With RPBE on r2SCAN+rVV10 geometries, we obtain for a short-circuited Mo(110)/ZrO2(001)/Mo(110) capacitor with a polar Pca2_1 film (thickness 8 cation planes, bcc Mo matched in-plane to the film, ideal abrupt single-domain model, P measured from the cubic fluorite reference, per outermost cation at the top interface 1/2 O taken out and 1/2 N put in, P directed at the top interface) (remark: the same calculation in HSE06 missed its lab check) a Schottky barrier for electrons Φ_Bn (P away from the contact) of 1.17 eV, an electron barrier height for polarization directed toward the interface of 0.54 eV, a hole Schottky barrier height with polarization pointing away from the interface of 2.80 eV and a hole Schottky barrier height with polarization pointing toward the interface of 3.43 eV. Calculations on a metal–ferroelectric–metal stack (P4mm PbZr0.5Ti0.5O3 (001) film, TiN (001) electrodes, short-circuited) (17 cation planes thick, ending in (Zr,Ti)O2, ordered alloy, rock-salt TiN strained to fit the film, abrupt single-domain model) with PBEsol on r2SCAN+rVV10 geometries (remark: the same calculation in HSE06 missed its lab check; the electrode is strained by up to 5.5%; carriers spilled into the film in r2SCAN+rVV10, so barriers and fields reflect a pinned band edge, not the interface) yield a Schottky barrier for electrons Φ_Bn (P away from the contact) of 0.19 eV, an electron barrier height for polarization directed toward the interface of -0.33 eV, a hole Schottky barrier height with polarization pointing away from the interface of 2.20 eV and a hole Schottky barrier height with polarization pointing toward the interface of 2.72 eV. With PBEsol on r2SCAN+rVV10 geometries, we obtain for a short-circuited Ru(0001)/ZrO2(111)/Ru(0001) capacitor with a polar Pca2_1 film (6 cation planes thick, hcp Ru strained to fit the film, abrupt single-domain model, polarization counted from cubic fluorite, with 1 O removed for each outermost cation at its top interface, polarized toward the top interface) (remark: the same calculation in HSE06 missed its lab check) a Schottky barrier for electrons Φ_Bn (P away from the contact) of 1.28 eV, an electron barrier height for polarization directed toward the interface of 1.01 eV, a hole Schottky barrier height with polarization pointing away from the interface of 2.52 eV and a hole Schottky barrier height with polarization pointing toward the interface of 2.79 eV. Calculations on a shorted metal-ferroelectric-metal structure of Pca2_1 Hf0.5Zr0.5O2(001) with Ta-terminated TaN(111) as top and bottom electrodes (8 cation planes across the film, ordered alloy, misfit taken up by straining the rock-salt TaN, abrupt single-domain approximation, P measured from cubic fluorite, 1/2 O inserted per terminal cation at the top interface, downward polarization) with RPBE on r2SCAN+rVV10 geometries (remark: the same calculation in HSE06 missed its lab check; an electrode reconstructed) yield a Schottky barrier for electrons Φ_Bn (P away from the contact) of 0.59 eV, an electron barrier height for polarization directed toward the interface of 1.61 eV, a hole Schottky barrier height with polarization pointing away from the interface of 3.59 eV and a hole Schottky barrier height with polarization pointing toward the interface of 2.56 eV. Calculations on a shorted Hf0.5Zr0.5O2-based FeCAP (Pca21 phase, (001) orientation) with CoSi2(001) electrodes terminated by silicon (8 cation planes thick, ordered alloy, fluorite-type CoSi2 strained to fit the film, abrupt single-domain model, polarization counted from cubic fluorite, with 1/2 O removed and 1/2 N added for each outermost cation at its top interface, polarized toward the top interface) with PBEsol on r2SCAN+rVV10 geometries (remark: the same calculation in HSE06 missed its lab check; the electrode is strained by up to 5.1%) yield a Schottky barrier for electrons Φ_Bn (P away from the contact) of 1.35 eV, an electron barrier height for polarization directed toward the interface of 1.76 eV, a hole Schottky barrier height with polarization pointing away from the interface of 2.67 eV and a hole Schottky barrier height with polarization pointing toward the interface of 2.25 eV. Calculations on a shorted capacitor of wurtzite AlN (0001) between Pt(111) electrodes (8 cation planes thick, fcc Pt strained to fit the film, abrupt single-domain model, with 1 N added for each outermost cation at its top interface, polarized away from the top interface) with r2SCAN+rVV10 (remark: the same calculation in HSE06 missed its lab check; an electrode reconstructed) yield a Schottky barrier for electrons Φ_Bn (P away from the contact) of 4.04 eV, an electron barrier height for polarization directed toward the interface of 3.53 eV, a hole Schottky barrier height with polarization pointing away from the interface of 0.88 eV and a hole Schottky barrier height with polarization pointing toward the interface of 1.38 eV. Calculations on a short-circuited Mo(110)/Hf0.5Zr0.5O2(001)/Mo(110) capacitor with a polar Pca2_1 film (8 cation planes, ordered alloy, bcc Mo strained to fit the film, single-domain abrupt model, P vs cubic fluorite, top-interface electrode layer of W instead of Mo, P↓ away from the top) with PBEsol with a finer k-mesh on r2SCAN+rVV10 geometries (remark: the same calculation in HSE06 missed its lab check) yield a Schottky barrier for electrons Φ_Bn (P away from the contact) of 1.29 eV, an electron barrier height for polarization directed toward the interface of 1.37 eV, a hole Schottky barrier height with polarization pointing away from the interface of 2.74 eV and a hole Schottky barrier height with polarization pointing toward the interface of 2.66 eV. With PBEsol on r2SCAN+rVV10 geometries, we obtain for a wurtzite-phase Ga0.67Sc0.33N (0001) layer between two grounded B-terminated TiB2 (0001) contacts (8 cation planes, zigzag-chain ordered alloy of the minority cation, AlB2-type TiB2 clamped to the film's in-plane lattice parameter, single-domain film) (remark: the same calculation in HSE06 missed its lab check; the electrode is strained by up to 5.3%; an electrode reconstructed; an interface reacted) a Schottky barrier for electrons Φ_Bn (P away from the contact) of 1.42 eV, an electron barrier height for polarization directed toward the interface of 2.28 eV, a hole Schottky barrier height with polarization pointing away from the interface of 1.61 eV and a hole Schottky barrier height with polarization pointing toward the interface of 0.74 eV. Calculations on a short-circuited Al(001)/BaTiO3(001)/Al(001) capacitor with a tetragonal P4mm film (17 cation planes thick, ending in BaO, fcc Al strained to fit the film, started as one domain, polarity named as it started) with r2SCAN+rVV10 (remark: the same calculation in HSE06 missed its lab check; the film split into two opposed domains, so its polarization and field are only means; an electrode reconstructed; sensitive to spin; carriers spilled into the film in r2SCAN+rVV10, so barriers and fields reflect a pinned band edge, not the interface; rough, as the potential in the film isn't linear) yield a Schottky barrier for electrons Φ_Bn (P away from the contact) of -0.38 eV, an electron barrier height for polarization directed toward the interface of -0.40 eV, a hole Schottky barrier height with polarization pointing away from the interface of 2.56 eV and a hole Schottky barrier height with polarization pointing toward the interface of 2.57 eV. Calculations on a short-circuited Ru(0001)/HfO2(111)/Ru(0001) capacitor with a polar Pca2_1 film (6 cation planes thick, hcp Ru strained to fit the film, abrupt single-domain model, polarization counted from cubic fluorite, with 1/2 O removed for each outermost cation at its top interface, polarized toward the top interface) with TASK on r2SCAN+rVV10 geometries (remark: the same calculation in HSE06 missed its lab check) yield a Schottky barrier for electrons Φ_Bn (P away from the contact) of 2.50 eV, an electron barrier height for polarization directed toward the interface of 2.31 eV, a hole Schottky barrier height with polarization pointing away from the interface of 3.30 eV and a hole Schottky barrier height with polarization pointing toward the interface of 3.49 eV. With HSE06 band edges on the r2SCAN+rVV10 line-up, we obtain for a shorted capacitor of tetragonal (P4mm) PbTiO3 (001) between Pt(001) electrodes (17 cation planes thick, ending in TiO2, fcc Pt strained to fit the film, abrupt single-domain model, with Al in place of all the outermost cations at its top interface, polarized toward the top interface, reached by spontaneous reversal from the opposite polarity) (remark: this method missed its lab check; carriers spilled into the film in r2SCAN+rVV10, so barriers and fields reflect a pinned band edge, not the interface) a Schottky barrier for electrons Φ_Bn (P away from the contact) of 1.16 eV, an electron barrier height for polarization directed toward the interface of 0.38 eV, a hole Schottky barrier height with polarization pointing away from the interface of 1.73 eV and a hole Schottky barrier height with polarization pointing toward the interface of 2.51 eV. With PBEsol with a finer k-mesh on r2SCAN+rVV10 geometries, we obtain for a shorted metal-ferroelectric-metal structure of Pca2_1 HfO2(001) with Ti-terminated TiN(111) as top and bottom electrodes (8 cation planes thick, rock-salt TiN strained to fit the film, abrupt single-domain model, polarization counted from cubic fluorite, with 1/2 O removed and 1/2 F added for each outermost cation at its top interface, polarized away from the top interface) (remark: the same calculation in HSE06 missed its lab check) a Schottky barrier for electrons Φ_Bn (P away from the contact) of 1.12 eV, an electron barrier height for polarization directed toward the interface of 1.10 eV, a hole Schottky barrier height with polarization pointing away from the interface of 3.27 eV and a hole Schottky barrier height with polarization pointing toward the interface of 3.29 eV. Calculations on a shorted metal-ferroelectric-metal structure of Pca2_1 ZrO2(001) with Ti-terminated TiN(111) as top and bottom electrodes (8 cation planes thick, rock-salt TiN strained to fit the film, abrupt single-domain model, polarization counted from cubic fluorite, with 1/2 O added and 1/2 H added for each outermost cation at its top interface, polarized toward the top interface) with RPBE on r2SCAN+rVV10 geometries (remark: the same calculation in HSE06 missed its lab check) yield a Schottky barrier for electrons Φ_Bn (P away from the contact) of 0.75 eV, an electron barrier height for polarization directed toward the interface of 0.61 eV, a hole Schottky barrier height with polarization pointing away from the interface of 3.24 eV and a hole Schottky barrier height with polarization pointing toward the interface of 3.38 eV. Calculations on a short-circuited Rh(110)/ZrO2(001)/Rh(110) capacitor with a monoclinic (P21/c) film (8 cation planes, film clamped to the polar phase's lattice, twofold axis a along the polar phase's long axis, fcc Rh strained to the film, abrupt single-domain model) with RPBE on r2SCAN+rVV10 geometries (remark: the same calculation in HSE06 missed its lab check) yield a Φ_Bn averaged over both interfaces of 1.22 eV and a hole Schottky barrier φ_p (top and bottom interface average) of 2.54 eV. Calculations on a short-circuited Ag(111)/Hf0.5Zr0.5O2(001)/Ag(111) capacitor with a polar Pca2_1 film (idealized single-domain stack with sharp interfaces, ordered alloy film of 8 cation planes, its in-plane lattice imposed on cubic close-packed Ag, polarization taken as the change from cubic fluorite) with RPBE on r2SCAN+rVV10 geometries (remark: the same calculation in HSE06 missed its lab check) yield an electron barrier height for polarization directed toward the interface of 2.07 eV and a hole Schottky barrier height with polarization pointing toward the interface of 2.09 eV. Calculations on a shorted capacitor of wurtzite Al0.67Sc0.33N (0001) on Pt(111) and under Zr-ended ZrN(111) (8 cation planes thick, ordered alloy with zigzag chains of the rarer cation, fcc Pt and rock-salt ZrN strained to fit the film, abrupt single-domain model, polarized toward the top interface) with PBEsol with a finer k-mesh on r2SCAN+rVV10 geometries (remark: the same calculation in HSE06 missed its lab check; a band edge may be pinned at the Fermi level) yield a Schottky barrier for electrons Φ_Bn (P away from the contact) of 1.38 eV, an electron barrier height for polarization directed toward the interface of 0.26 eV, a hole Schottky barrier height with polarization pointing away from the interface of 1.13 eV and a hole Schottky barrier height with polarization pointing toward the interface of 2.25 eV. Calculations on a shorted capacitor of polar (Pca21) Hf0.5Zr0.5O2 (001) on Ti-ended TiN(111) and under Ir(111) (8 cation planes thick, ordered alloy, rock-salt TiN and fcc Ir strained to fit the film, abrupt single-domain model, polarization counted from cubic fluorite, polarized away from the top interface) with RPBE on r2SCAN+rVV10 geometries (remark: the same calculation in HSE06 missed its lab check; the top electrode is strained by up to 6.9%; the film became distorted at an interface) yield a Schottky barrier for electrons Φ_Bn (P away from the contact) of 1.86 eV, an electron barrier height for polarization directed toward the interface of 0.40 eV, a hole Schottky barrier height with polarization pointing away from the interface of 2.24 eV and a hole Schottky barrier height with polarization pointing toward the interface of 3.70 eV. Calculations on an MFM capacitor at 0 V (ferroelectric: Pca21 Hf0.5Zr0.5O2 (111), both electrodes: Pt (111)) (6 cation planes thick, ordered alloy, fcc Pt strained to fit the film, abrupt single-domain model, polarization counted from cubic fluorite, with W in place of all the outermost cations and 1 O added for each outermost cation at its top interface, polarized toward the top interface) with PBEsol with a finer k-mesh on r2SCAN+rVV10 geometries (remark: the same calculation in HSE06 missed its lab check; an electrode reconstructed; the film became distorted at an interface) yield a Schottky barrier for electrons Φ_Bn (P away from the contact) of 2.04 eV, an electron barrier height for polarization directed toward the interface of 1.64 eV, a hole Schottky barrier height with polarization pointing away from the interface of 2.06 eV and a hole Schottky barrier height with polarization pointing toward the interface of 2.45 eV. Calculations on a shorted capacitor of wurtzite Al0.67Sc0.33N (0001) on Mo(110) and under Ru(0001) (8 cation planes thick, ordered alloy with zigzag chains of the rarer cation, bcc Mo and hcp Ru strained to fit the film, abrupt single-domain model, polarized away from the top interface) with r2SCAN+rVV10 (remark: the same calculation in HSE06 missed its lab check) yield a Schottky barrier for electrons Φ_Bn (P away from the contact) of 1.57 eV, an electron barrier height for polarization directed toward the interface of 1.36 eV, a hole Schottky barrier height with polarization pointing away from the interface of 1.69 eV and a hole Schottky barrier height with polarization pointing toward the interface of 1.90 eV. Calculations on a wurtzite-phase ZnO (0001) layer between two grounded Mo-terminated MoN (0001) contacts (8 cation planes thick, NiAs-type MoN strained to fit the film, single domain) with r2SCAN+rVV10 (remark: the same calculation in HSE06 missed its lab check; an interface reacted; a band edge is near the Fermi level in r2SCAN+rVV10, so carriers may spill into the film) yield a Schottky barrier for electrons Φ_Bn (P away from the contact) of -0.80 eV, an electron barrier height for polarization directed toward the interface of -1.03 eV, a hole Schottky barrier height with polarization pointing away from the interface of 1.98 eV and a hole Schottky barrier height with polarization pointing toward the interface of 2.21 eV. With RPBE on r2SCAN+rVV10 geometries, we obtain for the short-circuited TiN(111)/wz-Al0.67Sc0.33N(0001)/TiN(111) heterostructure with each electrode terminated by its Ti plane (8 cation planes thick, ordered alloy with zigzag chains of the minority cation, rock-salt TiN strained to the film, abrupt single-domain model, Mo replacing the metal in the electrode's first plane at the top interface, P pointing away from the top interface) (remark: the same calculation in HSE06 missed its lab check; the electrode is strained by up to 5.6%; an electrode reconstructed) a Schottky barrier for electrons Φ_Bn (P away from the contact) of 0.76 eV, an electron barrier height for polarization directed toward the interface of 1.53 eV, a hole Schottky barrier height with polarization pointing away from the interface of 2.27 eV and a hole Schottky barrier height with polarization pointing toward the interface of 1.49 eV. With r2SCAN+rVV10, we obtain for a shorted capacitor of polar (Pca21) Hf0.5Zr0.5O2 (001) between Ti-ended TiN(111) electrodes (8 cation planes thick, ordered alloy, rock-salt TiN strained to fit the film, abrupt single-domain model, polarization counted from cubic fluorite, with 1/2 N added for each outermost cation at its top interface, polarized toward the top interface) (remark: the same calculation in HSE06 missed its lab check; a band edge is near the Fermi level in r2SCAN+rVV10, so carriers may spill into the film; electrons in the film probably pin an interface's barrier) an electron barrier height for polarization directed toward the interface of 0.25 eV. Calculations on a short-circuited Ir(001)/BaTiO3(001)/Ir(001) capacitor with a tetragonal P4mm film (17 cation planes, BaO termination, fcc Ir electrodes adopting the film's in-plane lattice, abrupt single-domain model) with self-consistent HSE06 on r2SCAN+rVV10 geometries (remark: the same calculation in HSE06 missed its lab check; carriers spilled into the film in r2SCAN+rVV10, so barriers and fields reflect a pinned band edge, not the interface; a hybrid is unreliable in the metal) yield a Schottky barrier for electrons Φ_Bn (P away from the contact) of 0.08 eV, an electron barrier height for polarization directed toward the interface of 1.41 eV, a hole Schottky barrier height with polarization pointing away from the interface of 3.27 eV and a hole Schottky barrier height with polarization pointing toward the interface of 1.94 eV. With HSE06 band edges on the r2SCAN+rVV10 line-up, we obtain for a short-circuited Pt(001)/BaTiO3(001)/Pt(001) capacitor with a tetragonal P4mm film (17 cation planes thick, ending in TiO2, fcc Pt strained to fit the film, abrupt single-domain model, with Nb in place of all the outermost cations at its top interface, polarized toward the top interface, reached by spontaneous reversal from the opposite polarity) (remark: this method missed its lab check) a Schottky barrier for electrons Φ_Bn (P away from the contact) of 0.82 eV, an electron barrier height for polarization directed toward the interface of 1.09 eV, a hole Schottky barrier height with polarization pointing away from the interface of 2.52 eV and a hole Schottky barrier height with polarization pointing toward the interface of 2.25 eV. Calculations on the Pt(001)/PbTiO3(001)/SrRuO3(001) capacitor, listed top to bottom, with SrO-ended SrRuO3 and tetragonal P4mm PbTiO3, in short circuit (17-cation-plane film with TiO2 terminations, cubic-perovskite SrRuO3 and fcc Pt matched to the film in-plane lattice, sharp interfaces, single domain, P pointing toward the bottom interface) with PBEsol on r2SCAN+rVV10 geometries (remark: the same calculation in HSE06 missed its lab check; carriers spilled into the film in r2SCAN+rVV10, so barriers and fields reflect a pinned band edge, not the interface) yield a Schottky barrier for electrons Φ_Bn (P away from the contact) of 0.53 eV, an electron barrier height for polarization directed toward the interface of -0.36 eV, a hole Schottky barrier height with polarization pointing away from the interface of 1.11 eV and a hole Schottky barrier height with polarization pointing toward the interface of 2.00 eV. Calculations on an MFM capacitor at 0 V (ferroelectric: Pca21 Hf0.5Zr0.5O2 (111), both electrodes: Ir (111)) (6 cation planes thick, ordered alloy, fcc Ir strained to fit the film, abrupt single-domain model, polarization counted from cubic fluorite, with 1/2 O removed for each outermost cation at its top interface, polarized away from the top interface) with LDA on r2SCAN+rVV10 geometries (remark: the same calculation in HSE06 missed its lab check) yield a Schottky barrier for electrons Φ_Bn (P away from the contact) of 1.64 eV, an electron barrier height for polarization directed toward the interface of 1.89 eV, a hole Schottky barrier height with polarization pointing away from the interface of 2.31 eV and a hole Schottky barrier height with polarization pointing toward the interface of 2.06 eV. With TASK on r2SCAN+rVV10 geometries, we obtain for a short-circuited Au(001)/PbTiO3(001)/Au(001) capacitor with a tetragonal P4mm film (17 cation planes, TiO2 termination, fcc Au electrodes adopting the film's in-plane lattice, abrupt single-domain model) (remark: the same calculation in HSE06 missed its lab check; the electrode is strained by up to 5.7%; sensitive to the k-mesh; a band edge is near the Fermi level in r2SCAN+rVV10, so carriers may spill into the film) a Schottky barrier for electrons Φ_Bn (P away from the contact) of 1.43 eV, an electron barrier height for polarization directed toward the interface of 0.37 eV, a hole Schottky barrier height with polarization pointing away from the interface of 1.08 eV and a hole Schottky barrier height with polarization pointing toward the interface of 2.14 eV. With RPBE on r2SCAN+rVV10 geometries, we obtain for the V(110)/w-GaN(0001)/V(110) capacitor in short circuit (8 cation planes (monodomain), bcc vanadium electrodes strained to the film) (remark: the same calculation in HSE06 missed its lab check; an interface reacted; a band edge is near the Fermi level in r2SCAN+rVV10, so carriers may spill into the film; in GaN, electron barriers came out too high and hole barriers too low) a Schottky barrier for electrons Φ_Bn (P away from the contact) of -0.11 eV, an electron barrier height for polarization directed toward the interface of 0.97 eV, a hole Schottky barrier height with polarization pointing away from the interface of 2.09 eV and a hole Schottky barrier height with polarization pointing toward the interface of 1.02 eV. Calculations on a short-circuited W(110)/HfO2(001)/W(110) capacitor with a polar Pca2_1 film (8 cation planes thick, bcc W strained to fit the film, abrupt single-domain model, polarization counted from cubic fluorite, with 1/2 O added for each outermost cation at its top interface, polarized toward the top interface) with HSE06 band edges on the r2SCAN+rVV10 line-up (remark: this method missed its lab check) yield a Schottky barrier for electrons Φ_Bn (P away from the contact) of 2.26 eV, an electron barrier height for polarization directed toward the interface of 2.57 eV, a hole Schottky barrier height with polarization pointing away from the interface of 3.88 eV and a hole Schottky barrier height with polarization pointing toward the interface of 3.57 eV. Calculations on a short-circuited Ru(0001)/Hf0.5Zr0.5O2(111)/Ru(0001) capacitor with a polar Pca2_1 film (6 cation planes thick, ordered alloy, hcp Ru strained to fit the film, abrupt single-domain model, polarization counted from cubic fluorite, with Ge in place of all the outermost cations at its top interface, polarized toward the top interface) with HSE06 band edges on the r2SCAN+rVV10 line-up (remark: this method missed its lab check; the film became distorted at an interface) yield a Schottky barrier for electrons Φ_Bn (P away from the contact) of 2.25 eV, an electron barrier height for polarization directed toward the interface of 2.72 eV, a hole Schottky barrier height with polarization pointing away from the interface of 3.48 eV and a hole Schottky barrier height with polarization pointing toward the interface of 3.01 eV. With HSE06 band edges on the r2SCAN+rVV10 line-up, we obtain for a shorted Hf0.5Zr0.5O2 FeCAP (Pca21 phase, (001) orientation) with RuAl(110) on both sides (8 cation planes thick, ordered alloy, CsCl-type RuAl strained to fit the film, abrupt single-domain model, polarization counted from cubic fluorite, with 1/2 O removed and 1/2 N added for each outermost cation at its top interface, polarized toward the top interface) (remark: this method missed its lab check) a Schottky barrier for electrons Φ_Bn (P away from the contact) of 2.05 eV, an electron barrier height for polarization directed toward the interface of 2.08 eV, a hole Schottky barrier height with polarization pointing away from the interface of 3.72 eV and a hole Schottky barrier height with polarization pointing toward the interface of 3.69 eV. With r2SCAN+rVV10, we obtain for a shorted capacitor of tetragonal (P4mm) PbZr0.5Ti0.5O3 (001) between Ru(0001) electrodes (11 cation planes thick, ending in (Zr,Ti)O2, ordered alloy, hcp Ru strained to fit the film, abrupt single-domain model) (remark: the same calculation in HSE06 missed its lab check) a Schottky barrier for electrons Φ_Bn (P away from the contact) of 0.95 eV, an electron barrier height for polarization directed toward the interface of 0.66 eV, a hole Schottky barrier height with polarization pointing away from the interface of 1.87 eV and a hole Schottky barrier height with polarization pointing toward the interface of 2.16 eV.